zinc-blende GaP (space group F-43m), Pt on Ga's site, charge +1, spin 1, about Cs symmetry, nucleus: P with 4 Ga at 2.36 Å, 5.95 Å from the atom with the most spin, mean of 2 alike
functional: HSE06
remark: the ground state is unsure; the isotropic part lacks core polarization
principal ³¹P hyperfine value (smallest in size): 17.3 MHz
principal ³¹P hyperfine value (middle in size): 17.7 MHz
principal ³¹P hyperfine value (largest in size): 32.7 MHz